Computed values

Task: estimate the HSE03 result for a neutral N interstitial in VRh3 (space group P63/mmc) (24-atom cell).
Answer: density of states within about 0.4 eV of the Fermi level 0.582 states/eV per atom

Task: estimate the r²SCAN result for Hg substituting for Al (11-fold site) in Cu₂Al₃ (space group P3̄m1, no. 164) (1-in-18 replacement).
Answer: density of states within about 0.4 eV of the Fermi level 0.241 states/eV per atom

Q: What does PET-OMat-S (machine-learned potential) give for BaCoRhGe₂ (space group I4̄m2, no. 119)?
A: The formation energy is -0.54 eV/atom.

Q: What does GGA-PBEsol give for Nb₃V₅Pd (space group Imm2, no. 44)?
A: The density of states within about 0.4 eV of the Fermi level is 1.089 states/eV per atom and the energy of mixing from Nb8Pd and V8Pd in the I4/mmm structure is 54.36 meV/atom.

Task: estimate the optPBE-vdW result for SrCu₂As₂ (space group P4/nmm, no. 129).
Answer: density of states within about 0.2 eV of the Fermi level 0.354 states/eV per atom

Task: estimate the PBEsol+D4 result for a sheet of AuInTe₂ (space group Pccm, no. 49) (number of layers: 4).
Answer: calculated smallest direct gap 0.645 eV

Task: estimate the vdW-DF2 result for LaScPt2 (space group P4/mmm).
Answer: density of states within about 0.4 eV of the Fermi level 0.833 states/eV per atom

Q: What does EAM (force field) give for Zr₇TaCo₂Ni₂ (space group Cmm2, no. 35)?
A: The transverse speed of sound in a polycrystal is 2.267 km/s and the elastic Debye temperature is 291.8 K.

Q: What does r²SCAN give for ordered Cd₀.₄Zn₀.₆Se (space group I4̄m2, no. 119)?
A: The volume is 25.0 Å³/atom.

Task: estimate the r2SCAN+rVV10 result for Rb₂MgHF₃(1 0 0) surface (space group Immm, no. 71) (film thickness 4.0 Å).
Answer: surface energy 0.43 J/m2

Task: estimate the r²SCAN result for La₃Rh₄Ga₂ (space group C2/m, no. 12).
Answer: shortest distance between two atoms 2.537 Å

Task: estimate the rev-vdW-DF2 result for Pd₈SnAs₂(1 0 0) surface (space group P1̄, no. 2) (film thickness 13.4 Å) (remark: doubtful: it includes the strain energy of another functional's geometry).
Answer: surface energy 1.35 J/m2

Q: What does r²SCAN give for a neutral Sn vacancy (site 2 of 4) in Y3Sn7 (space group Cmmm) (30-atom cell)?
A: The density of states within about 0.4 eV of the Fermi level is 0.425 states/eV per atom.

Q: What does HISS give for a neutral Ga vacancy (site 1 of 2) in SrPd2Ga (space group R-3m) (48-atom cell)?
A: The density of states within about 0.4 eV of the Fermi level is 0.329 states/eV per atom.

Task: estimate the r²SCAN result for BaScSi(1 0 0) surface (space group P4/nmm, no. 129) (film thickness 7.2 Å).
Answer: density of states within about 0.2 eV of the Fermi level 1.177 states/eV per atom

Q: What does PBEsol+DMFT give for Co₇Pt (space group Fm3̄m, no. 225)?
A: The calculated band gap is 0.00 eV.

Task: estimate the MGGAC result for Ti₂TaCo₃(0 0 1) surface (space group Imma, no. 74) (film thickness 17.6 Å).
Answer: density of states within about 0.2 eV of the Fermi level 0.794 states/eV per atom

Task: estimate the GGA-PBEsol result for a neutral Se-on-Sb antisite in Ag₃SbSe₃ (space group R3̄, no. 148) (28 atoms/cell).
Answer: mean outward shift of the defect site's first shell of neighbours -0.095 Å and largest shift of a host atom 0.176 Å

Task: estimate the HISS result for a sheet of ZrSn₃Se₈ (space group P2/m, no. 10) (1-layer slab).
Answer: calculated band gap 1.15 eV

Q: What does N12 give for Ti substituting for Ga in LiZn₂GaSe₄ (space group I4̄2m, no. 121) (1-in-4 replacement)?
A: The net spin moment of the cell is 1.001 μB and the largest spin moment on one atom is 0.812 μB.

Task: estimate the PET-OMat-S (machine-learned potential) result for CsRb3Cd2Pb2 (space group Pm).
Answer: formation energy -0.17 eV/atom

Task: estimate the r²SCAN result for a neutral W-on-Rh antisite (next to 10 Rh and 2 W) in WRh₅ (space group P6̄2m, no. 189) (supercell of 36 atoms, under rhodium-rich conditions).
Answer: formation energy 0.77 eV

Q: What does optB88-vdW give for NaLiZnTe₂(112̄0) surface (space group P3m1, no. 156) (film thickness 8.8 Å)?
A: The ionization energy is 5.20 eV.

Q: What does HSE give for Lu substituting for Ru (site 1 of 2) in 9R-BaRuO₃ (space group R3̄m, no. 166) (1-in-6 replacement)?
A: The density of states within about 0.4 eV of the Fermi level is 0.334 states/eV per atom.